DFT results

crystal & space group & case & method & result \\
\hline
tetragonal RuIrCu & P4/nmm, tetragonal & - & rSCAN & density of states within about 0.2 eV of the Fermi level 0.731 states/eV per atom \\
SrIr2B2N & I4/mmm & at 5 GPa & r2SCAN+SOC & density of states within about 0.2 eV of the Fermi level 0.335 states/eV per atom \\
TiNiCuAl & F-43m & -1% biaxial strain in the (001) plane & LDA & density of states within about 0.2 eV of the Fermi level 0.515 states/eV per atom; mean Fermi velocity 3.115 10⁵ m/s \\
Hf2MoSi6 & C222 & - & AM05 & density of states within about 0.2 eV of the Fermi level 0.240 states/eV per atom \\